Calculated properties

Formula	Space group	System	Method	Remark	Result
a-In–Ga–Zn–O with cation ratio In:Ga:Zn = 2:1:1	-	In atom (bonded to 5 O at 2.06 to 2.22 Å), defect-free, quenched sample 7	LAK on r2SCAN geometries	such values missed their lab check, which had only other elements; a learned potential made the glass	indium-115 quadrupolar coupling C_Q -158 MHz
Si4O5N2 layer on the (001) surface of silicon	-	added S atom (bonded to 2 Si at 2.12 Å with an angle of 102°; 4.8 Å into the amorphous Si4O5N2 from the interface) at an N dangling bond (backed by two Si) with S in place of the N (charge 0; 4.8 Å into the amorphous Si4O5N2 from the interface) in a stack	r2SCAN ΔSCF on HSE06 geometries	atoms' shifts narrowly missed their lab check; one small model of the interface	S 2p3/2 core-electron binding energy (CEBE) from the Si VBM, anchored to one measured line 162.53 eV
(0001)-oriented GaN with three-quarters of a monolayer of fluorine atoms, referenced to the topmost gallium layer	-	-	r2SCAN ΔSCF on r2SCAN+rVV10 geometries	its lab check passed, but had no case like this; the slab has an unscreened polarization field	N 1s core-level binding energy of an interior atom about 6 Å below the surface (relative to vacuum, calibrated against one experimental peak) 404.15 eV
gaseous TeS	-	name: tellurium monosulfide	B2GP-PLYP-D3(BJ)//ωB97X-D3(BJ)	not checked against measurements	vertical ionization potential 8.53 eV; adiabatic ionization energy 8.59 eV; EA_vert 1.75 eV; vertical photodetachment energy of the anion 1.94 eV
clean (111) surface of copper	-	reaction Ta(NMe2)5 → C10H29N5Ta* + H* (by C-H scission; Ta(NMe2)5 = pentakis(dimethylamido)tantalum) at a full inhibitor layer of acetylacetone (enol) (bound by Hacac → C5H7O2* + ½ H2; 2.7 per nm²), 1.48 nm² cell, gas at 10 Pa	transition-state theory on rev-vdW-DF2//r2SCAN+rVV10	not checked against measurements; a product has no bond to the surface, and might desorb; an unconfirmed saddle; the inhibitors move aside, over an unknown barrier; with estimated vibrations	log10(k_rev/s⁻¹) at 250 °C 6.1
low-density a-InGaZnO4 (ρ = 5.53 g/cm³)	-	O atom (bonded to 2 In, 1 Ga and 1 Zn; 3.98 Å from the defect) at interstitial H (charge -1; as a hydroxyl; nearest metals In at 2.6 Å, Ga at 2.6 Å, Ga at 3.1 Å, In at 3.3 Å and Ga at 3.4 Å)	HSE06 on r2SCAN geometries	such values missed their lab check; a learned potential made the glass; metals trap two of the electrons, and in HSE06 such forms are almost never as stable as charge +1	¹⁷O QCC (C_Q) -2.21 MHz
the reaction star-C4* → CCC* + C* on Co/Si-terminated CoSi(100)	-	star-C4: three bare carbon atoms around a fourth	harmonic transition-state theory on RPBE//rev-vdW-DF2	-	decadic logarithm of the forward rate coefficient in s⁻¹ at 200 °C -1.7; decadic logarithm of the forward rate coefficient in s⁻¹ at 300 °C 1.0; decadic logarithm of the forward rate coefficient in s⁻¹ at 400 °C 2.9
hcp Ru	P63/mmc	Re migration by the vacancy mechanism, path: the lowest for long-range travel, on Ru's site, paired with a vacancy of Ru	PBEsol	a rival form or path lies close; this method missed its lab check	migration energy E_m at ΔV/V_0 = -1.5% (hydrostatic) 2.562 eV; migration energy E_m at ΔV/V_0 = +1.5% (hydrostatic) 2.397 eV; migration energy at -2% biaxial strain in the (001) plane 2.608 eV; migration energy at +2% biaxial strain in the (001) plane 2.280 eV; E_m under [100] uniaxial stress at -1% strain (most favourable orientation) 2.447 eV; E_m under [100] uniaxial stress at +1% strain (most favourable orientation) 2.415 eV
(3NH2 + NH3)/AlN(0001) with one adsorbate on each top-layer Al	-	surface Al atom (bonded to 4 N; 1.8 Å below the surface's top heavy atom; one of 12 alike)	HSE06 ΔSCF on r2SCAN+rVV10 geometries	its lab check passed, but had no case like this; the slab has an unscreened polarization field; the slab's own field lowers the top's lines by roughly 0.55 eV against the substrate's	aluminum 2p3/2 core-electron binding energy shift (ΔCEBE) from the same level in the substrate -0.37 eV
monoclinic P21/c Hf0.5Zr0.5O2 doped with 12.5% Ti on the cation sites	-	clamped to the polar phase's (001) plane at 0% biaxial strain, in its own lowest orientation, one quasi-random Hf14Zr14Ti4O64 cell	r2SCAN+rVV10	not checked against measurements	ε_r^S (static, mean) 21.3; static permittivity normal to the film at fixed strain, with its long axis along the film's normal and its twofold axis in the film's plane 16.9; tr(ε_∞)/3 5.01; smallest principal component of the clamped static dielectric tensor 16.3; intermediate principal static dielectric constant (strain-clamped) 23.3; maximum principal value of the clamped static dielectric tensor (constant strain) 24.2
diamond cubic Si	-	B_Si–Al_Si complex, charge -1, C3v symmetry, atom: the defect's Al, with 1 B and 3 Si as neighbours	r2SCAN	a nearby empty level may soften the modes too much	on-site force constant along the stiffest axis (all other atoms fixed) 9.67 eV/Å²; on-site force constant along the intermediate principal axis (all other atoms fixed) 8.98 eV/Å²; smallest eigenvalue of the on-site force-constant matrix with all other atoms held fixed 8.13 eV/Å²
monoclinic ZrO2	P21/c	C on O's site next to interstitial H, charge +3, at a 3-fold site of O, C1 symmetry, local vibrational mode: the 3rd highest of 5, a bend or wag of H across its bond to C	RPBE at r2SCAN's lattice	-	harmonic vibrational frequency 1120 cm-1
the gas-phase dissociative electron attachment e⁻ + MoCl4(OH) → MoCl3(OH) + Cl⁻	-	-	r2SCAN-D4//ωB97X-D3(BJ)	not checked against measurements	thermochemical threshold E_th(0 K) -1.08 eV
dissociation of adsorbed Ta(CH3)3(NH3)Cl2 to adsorbed Ta(CH3)3Cl2 and NH3 on N-terminated ε-TaN(10-11)	-	-	optB88-vdW//rev-vdW-DF2	the same calculation in rev-vdW-DF2 missed its lab check; the barrier may be far too high, as the path may not begin at the reactant's lowest pose	forward barrier E_a,fwd, referenced to the adsorbed reactant 1.01 eV
α-cristobalite SiO2(101) surface with 4.9 single silanols/nm²	-	etch step (*O)3HfF + HCl(g) → (*O)2HfClF···*OH (HCl adding across the Hf-O back bond; Hf in place of the reacting Si atom), 1.63 nm² cell	rev-vdW-DF2//r2SCAN+rVV10	r2SCAN+rVV10 missed its lab check on barriers; a lower adsorbed state, with the proton already passed, may exist	intrinsic activation barrier (referenced to the adsorbed reactants) 0.23 eV
Cp adsorbed on Si/Ti-terminated C54-TiSi2(131) (axes a < b < c)	-	-	rev-vdW-DF2	this method missed its lab check	formation energy (reference species: CH4(g), H2(g)) 3.81 eV
α-Si3N4	P31c	Ti_i defect, in the growth that favours it most, with chemical potentials relative to the elements of -1.67 eV for Ti	r2SCAN with HSE06 band edges	a lower state may be missing; the defect may not keep this charge in a larger cell; an unsure finite-size correction; not checked against measurements	defect formation energy at the valence band maximum (q = +4) -2.49 eV
(Ca, Ge)-codoped AlN in the rocksalt structure (12.5% and 12.5% of cation sites, respectively)	-	stress-free, one quasi-random Al36Ca6Ge6N48 cell	r2SCAN+rVV10	-	effective coordination number (ECN) of Al 5.7; average bond length l_av of Al 2.047 Å; effective coordination number (ECN) of Ge 5.7; average bond length l_av of Ge 2.034 Å; effective coordination number (ECN) of Ca 5.9; average bond length l_av of Ca 2.241 Å
AlF3(s)	R-3c	etch reaction AlF3(s) + 3 CH3SH(g) → Al(SCH3)3(g) + 3 HF(g)	rev-vdW-DF2//r2SCAN+rVV10	only r2SCAN+rVV10 has a lab check's verdict	net reaction energy per atom removed 5.04 eV
CoCl2(10-14) surface	-	reaction Co(CH3CN)* + 2 Cl* → Co vacancy + CoCl2(CH3CN)(g) at a top Co atom (originally bonded to 5 Cl), 1.49 nm² cell	HSE06-D3(BJ)//r2SCAN+rVV10	not checked against measurements	desorption energy of the volatile etch product 2.86 eV
clean Si-Co-Si trilayer-terminated CoSi2(111)	-	C atom (bonded to O and W, and to 2 Si and Co of the surface) of intact adsorbed W(CO)6, coverage 0.91 per nm²	PBEsol ΔSCF on r2SCAN+rVV10 geometries	its lab check passed, but had no case like this; partly dissociated, with a bond stretched by over 18%; at best metastable, as a reacted form is lower	C 1s XPS peak position on a Fermi-referenced binding-energy scale calibrated with one measured line 284.86 eV
[Au(C6H4N3)(H2O)] dissolved in water	-	linear, singlet, ligand bound by 1 ring N; ligand, in any protonation state: benzotriazole	ωB97M-V/SMD//B3LYP-D4 with 12 explicit outer waters	-	Σq_IAO(outer H2O) 0.03 e
the gas-phase reaction Si(OCH3)3(CH2CH2CH3) + SiF(OSiH3)3 → SiF(OCH3)2(CH2CH2CH3) + Si(OCH3)(OSiH3)3	-	second reactant: a molecular model of a fluoride; surface modeled: silica	transition-state theory with Eckart tunneling on ωB97M-V//ωB97X-D3(BJ)	not checked against measurements; part of the path wasn't followed, so the barrier may be higher	common logarithm of the limiting high-pressure reaction probability per collision at 100 °C -16.6; common logarithm of the limiting high-pressure reaction probability per collision at 200 °C -14.9; common logarithm of the limiting high-pressure reaction probability per collision at 300 °C -13.7; common logarithm of the limiting high-pressure reaction probability per collision at 400 °C -12.8
Ir(EtCp)(cod) adsorbed on Ir(111)	-	cod: 1,5-cyclooctadiene	rev-vdW-DF2	this method missed its lab check on binding energies	free energy of adsorption with harmonic vibrational contributions at 200 °C and 10 Pa 0.08 eV; free energy of adsorption with harmonic vibrational contributions at 300 °C and 10 Pa 0.37 eV; free energy of adsorption with harmonic vibrational contributions at 400 °C and 10 Pa 0.65 eV